Computed values

Crystal; System; Method; Remark; Result
the gas-phase reaction SnMe3(acac) → SnMe3 + acac; acac: acetylacetonato; a collision-limit estimate on PBE0-D3(BJ); not checked against measurements; "log10 of an upper bound on the high-pressure rate constant in s⁻¹ (200 °C) -13.9; log10 of an upper bound on the high-pressure rate constant in s⁻¹ (300 °C) -8.0; log10 of an upper bound on the high-pressure rate constant in s⁻¹ (400 °C) -3.9"
gas-phase reaction ZrF4(C2H4) → ZrF4 + C2H4; -; a collision-limit estimate on CCSD(T)//PBE0-D3(BJ); not checked against measurements; log10 of an upper bound on the high-pressure rate constant in s⁻¹ (200 °C) 12.8
gas-phase reaction AsH2 → AsH + H; -; a collision-limit estimate on PBE0-D3(BJ); not checked against measurements; "log10 of an upper bound on the high-pressure rate constant in s⁻¹ (200 °C) -15.7; log10 of an upper bound on the high-pressure rate constant in s⁻¹ (300 °C) -10.2; log10 of an upper bound on the high-pressure rate constant in s⁻¹ (400 °C) -6.3"
gas-phase reaction AsH2(SiMe3) → AsH2 + SiMe3; -; a collision-limit estimate on ωB97M(2)//PBE0-D3(BJ); not checked against measurements; "log10 of an upper bound on the high-pressure rate constant in s⁻¹ (200 °C) -14.4; log10 of an upper bound on the high-pressure rate constant in s⁻¹ (300 °C) -8.8; log10 of an upper bound on the high-pressure rate constant in s⁻¹ (400 °C) -4.9"
gas-phase reaction W(PF3)6 → W(PF3)5 + PF3; -; a collision-limit estimate on ωB97M-V//PBE0-D3(BJ); not checked against measurements; "log10 of an upper bound on the high-pressure rate constant in s⁻¹ (200 °C) -2.2; log10 of an upper bound on the high-pressure rate constant in s⁻¹ (300 °C) 1.8; log10 of an upper bound on the high-pressure rate constant in s⁻¹ (400 °C) 4.7"
gas-phase reaction VCl3(OSiMe3) → VCl3 + OSiMe3; -; a collision-limit estimate on PBE0-D3(BJ); not checked against measurements; "log10 of an upper bound on the high-pressure rate constant in s⁻¹ (200 °C) -22.2; log10 of an upper bound on the high-pressure rate constant in s⁻¹ (300 °C) -14.9; log10 of an upper bound on the high-pressure rate constant in s⁻¹ (400 °C) -9.8"
gas-phase reaction SbH2(vinyl) → SbH2 + vinyl; -; a collision-limit estimate on ωB97M-V//PBE0-D3(BJ); not checked against measurements; "log10 of an upper bound on the high-pressure rate constant in s⁻¹ (200 °C) -11.2; log10 of an upper bound on the high-pressure rate constant in s⁻¹ (300 °C) -6.0; log10 of an upper bound on the high-pressure rate constant in s⁻¹ (400 °C) -2.4"
gas-phase reaction Ti(SiMe3)Cl3 → TiCl3 + SiMe3; -; a collision-limit estimate on PBE0-D3(BJ); not checked against measurements; "log10 of an upper bound on the high-pressure rate constant in s⁻¹ (200 °C) -0.2; log10 of an upper bound on the high-pressure rate constant in s⁻¹ (300 °C) 3.2; log10 of an upper bound on the high-pressure rate constant in s⁻¹ (400 °C) 5.6"
gas-phase reaction Ge(MeCp)2 → Ge(MeCp) + MeCp; -; a collision-limit estimate on CCSD(T)//PBE0-D3(BJ); not checked against measurements; "log10 of an upper bound on the high-pressure rate constant in s⁻¹ (200 °C) -9.3; log10 of an upper bound on the high-pressure rate constant in s⁻¹ (300 °C) -4.1; log10 of an upper bound on the high-pressure rate constant in s⁻¹ (400 °C) -0.5"
gas-phase reaction WO(NEtMe)4 → WO(NEtMe)3 + NEtMe; -; a collision-limit estimate on ωB97M(2)//PBE0-D3(BJ); not checked against measurements; "log10 of an upper bound on the high-pressure rate constant in s⁻¹ (200 °C) -5.6; log10 of an upper bound on the high-pressure rate constant in s⁻¹ (300 °C) -0.8; log10 of an upper bound on the high-pressure rate constant in s⁻¹ (400 °C) 2.6"
gas-phase reaction PdF2 → PdF + F; -; a collision-limit estimate on ωB97M-V//PBE0-D3(BJ); "not checked against measurements; spin-orbit coupling is treated only roughly; a ground state's spin is unsure"; "log10 of an upper bound on the high-pressure rate constant in s⁻¹ (200 °C) -14.2; log10 of an upper bound on the high-pressure rate constant in s⁻¹ (300 °C) -8.8; log10 of an upper bound on the high-pressure rate constant in s⁻¹ (400 °C) -5.0"
gas-phase reaction MoMeF5 → MoF5 + Me; -; a collision-limit estimate on r²SCAN-D4//PBE0-D3(BJ); not checked against measurements; "log10 of an upper bound on the high-pressure rate constant in s⁻¹ (200 °C) 5.4; log10 of an upper bound on the high-pressure rate constant in s⁻¹ (300 °C) 7.8; log10 of an upper bound on the high-pressure rate constant in s⁻¹ (400 °C) 9.4"
gas-phase reaction [ZnH(SMe)]2 → 2 ZnH(SMe); -; a collision-limit estimate on PBE0-D3(BJ); not checked against measurements; "log10 of an upper bound on the high-pressure rate constant in s⁻¹ (200 °C) 5.5; log10 of an upper bound on the high-pressure rate constant in s⁻¹ (300 °C) 7.8; log10 of an upper bound on the high-pressure rate constant in s⁻¹ (400 °C) 9.4"
gas-phase reaction W(CO)5(PEt3) → W(CO)4(PEt3) + CO; -; a collision-limit estimate on PBE0-D3(BJ); not checked against measurements; "log10 of an upper bound on the high-pressure rate constant in s⁻¹ (200 °C) -3.7; log10 of an upper bound on the high-pressure rate constant in s⁻¹ (300 °C) 0.1; log10 of an upper bound on the high-pressure rate constant in s⁻¹ (400 °C) 2.8"
the gas-phase reaction SiMe3(Me-amd) → SiMe3 + Me-amd; Me-amd: N,N'-dimethylacetamidinato; a collision-limit estimate on CCSD(T)//PBE0-D3(BJ); "not checked against measurements; the program warned about an electronic state"; "log10 of an upper bound on the high-pressure rate constant in s⁻¹ (200 °C) -26.2; log10 of an upper bound on the high-pressure rate constant in s⁻¹ (300 °C) -18.1; log10 of an upper bound on the high-pressure rate constant in s⁻¹ (400 °C) -12.4"
gas-phase reaction BaI2 → BaI + I; -; a collision-limit estimate on PBE0-D3(BJ); not checked against measurements; "log10 of an upper bound on the high-pressure rate constant in s⁻¹ (200 °C) -24.1; log10 of an upper bound on the high-pressure rate constant in s⁻¹ (300 °C) -17.2; log10 of an upper bound on the high-pressure rate constant in s⁻¹ (400 °C) -12.4"
gas-phase reaction Ru(acnac)2 → Ru(acnac) + acnac; acnac: 4-methylamino-3-penten-2-onato; a collision-limit estimate on PBE0-D3(BJ); not checked against measurements; "log10 of an upper bound on the high-pressure rate constant in s⁻¹ (200 °C) -26.2; log10 of an upper bound on the high-pressure rate constant in s⁻¹ (300 °C) -17.8; log10 of an upper bound on the high-pressure rate constant in s⁻¹ (400 °C) -12.0"
the gas-phase reaction [BaEt2]2 → 2 BaEt2; -; a collision-limit estimate on PBE0-D3(BJ); not checked against measurements; "log10 of an upper bound on the high-pressure rate constant in s⁻¹ (200 °C) -1.5; log10 of an upper bound on the high-pressure rate constant in s⁻¹ (300 °C) 2.1; log10 of an upper bound on the high-pressure rate constant in s⁻¹ (400 °C) 4.7"
gas-phase reaction Mo(OH)4 → Mo(OH)3 + OH; -; a collision-limit estimate on CCSD(T)//PBE0-D3(BJ); not checked against measurements; "log10 of an upper bound on the high-pressure rate constant in s⁻¹ (200 °C) -20.6; log10 of an upper bound on the high-pressure rate constant in s⁻¹ (300 °C) -14.0; log10 of an upper bound on the high-pressure rate constant in s⁻¹ (400 °C) -9.3"
gas-phase reaction GaHCl2 → GaHCl + Cl; -; a collision-limit estimate on ωB97M-V//PBE0-D3(BJ); not checked against measurements; "log10 of an upper bound on the high-pressure rate constant in s⁻¹ (200 °C) -29.6; log10 of an upper bound on the high-pressure rate constant in s⁻¹ (300 °C) -21.5; log10 of an upper bound on the high-pressure rate constant in s⁻¹ (400 °C) -15.8"
gas-phase reaction BCl3(py) → BCl3 + pyridine; py: pyridine; a collision-limit estimate on ωB97M(2)//PBE0-D3(BJ); not checked against measurements; "log10 of an upper bound on the high-pressure rate constant in s⁻¹ (200 °C) 5.9; log10 of an upper bound on the high-pressure rate constant in s⁻¹ (300 °C) 8.1; log10 of an upper bound on the high-pressure rate constant in s⁻¹ (400 °C) 9.6"
gas-phase reaction SiMe3(NHtBu) → SiMe3 + NHtBu; -; a collision-limit estimate on PBE0-D3(BJ); not checked against measurements; "log10 of an upper bound on the high-pressure rate constant in s⁻¹ (200 °C) -24.6; log10 of an upper bound on the high-pressure rate constant in s⁻¹ (300 °C) -16.8; log10 of an upper bound on the high-pressure rate constant in s⁻¹ (400 °C) -11.4"
gas-phase reaction W(NtBu)2Me2 → W(NtBu)2Me + Me; -; a collision-limit estimate on ωB97M-V//PBE0-D3(BJ); not checked against measurements; "log10 of an upper bound on the high-pressure rate constant in s⁻¹ (200 °C) -17.5; log10 of an upper bound on the high-pressure rate constant in s⁻¹ (300 °C) -11.2; log10 of an upper bound on the high-pressure rate constant in s⁻¹ (400 °C) -6.8"
gas-phase reaction Rh(iPr-amd)(CO)2 → Rh(iPr-amd)(CO) + CO; iPr-amd: N,N'-diisopropylacetamidinato; a collision-limit estimate on ωB97M-V//PBE0-D3(BJ); not checked against measurements; "log10 of an upper bound on the high-pressure rate constant in s⁻¹ (200 °C) -3.9; log10 of an upper bound on the high-pressure rate constant in s⁻¹ (300 °C) -0.1; log10 of an upper bound on the high-pressure rate constant in s⁻¹ (400 °C) 2.7"
gas-phase reaction NH2Cl → NH2 + Cl; -; a collision-limit estimate on CCSD(T)//PBE0-D3(BJ); not checked against measurements; "log10 of an upper bound on the high-pressure rate constant in s⁻¹ (200 °C) -10.9; log10 of an upper bound on the high-pressure rate constant in s⁻¹ (300 °C) -6.1; log10 of an upper bound on the high-pressure rate constant in s⁻¹ (400 °C) -2.8"
the gas-phase reaction WOF4(NH3) → WOF4 + NH3; -; a collision-limit estimate on ωB97M-V//PBE0-D3(BJ); not checked against measurements; "log10 of an upper bound on the high-pressure rate constant in s⁻¹ (200 °C) 6.0; log10 of an upper bound on the high-pressure rate constant in s⁻¹ (300 °C) 8.0; log10 of an upper bound on the high-pressure rate constant in s⁻¹ (400 °C) 9.3"
gas-phase reaction RhCl(PF3)2 → RhCl(PF3) + PF3; -; a collision-limit estimate on r²SCAN-D4//PBE0-D3(BJ); "not checked against measurements; spin-orbit coupling is treated only roughly; a ground state's spin is unsure"; "log10 of an upper bound on the high-pressure rate constant in s⁻¹ (200 °C) -5.8; log10 of an upper bound on the high-pressure rate constant in s⁻¹ (300 °C) -1.4; log10 of an upper bound on the high-pressure rate constant in s⁻¹ (400 °C) 1.6"
gas-phase reaction SnCl2(C2H4) → SnCl2 + C2H4; -; a collision-limit estimate on ωB97M(2)//PBE0-D3(BJ); "not checked against measurements; a ligand is only loosely held; at the collision or kT/h limit"; log10 of an upper bound on the high-pressure rate constant in s⁻¹ (200 °C) 13.0
the gas-phase reaction TiCp2Et2 → TiCp2Et + Et; -; a collision-limit estimate on PBE0-D3(BJ); not checked against measurements; "log10 of an upper bound on the high-pressure rate constant in s⁻¹ (200 °C) 5.2; log10 of an upper bound on the high-pressure rate constant in s⁻¹ (300 °C) 7.9; log10 of an upper bound on the high-pressure rate constant in s⁻¹ (400 °C) 9.8"
gas-phase reaction AlH(NMe2)2 → Al(NMe2)2 + H; -; a collision-limit estimate on ωB97M-V//PBE0-D3(BJ); not checked against measurements; "log10 of an upper bound on the high-pressure rate constant in s⁻¹ (200 °C) -24.7; log10 of an upper bound on the high-pressure rate constant in s⁻¹ (300 °C) -17.5; log10 of an upper bound on the high-pressure rate constant in s⁻¹ (400 °C) -12.4"
gas-phase reaction TiCl3(OPh) → TiCl3 + OPh; -; a collision-limit estimate on r²SCAN-D4//PBE0-D3(BJ); not checked against measurements; "log10 of an upper bound on the high-pressure rate constant in s⁻¹ (200 °C) -18.0; log10 of an upper bound on the high-pressure rate constant in s⁻¹ (300 °C) -11.6; log10 of an upper bound on the high-pressure rate constant in s⁻¹ (400 °C) -7.1"
gas-phase reaction GeMe3(NEtMe) → GeMe2(NEtMe) + Me; -; a collision-limit estimate on ωB97M-V//PBE0-D3(BJ); not checked against measurements; "log10 of an upper bound on the high-pressure rate constant in s⁻¹ (200 °C) -17.0; log10 of an upper bound on the high-pressure rate constant in s⁻¹ (300 °C) -10.8; log10 of an upper bound on the high-pressure rate constant in s⁻¹ (400 °C) -6.5"